Computed values

When HfIrGa (P-62m, no. 189) is calculated with r²SCAN, the total m_s (with SOC) is 0.05 μB per formula unit.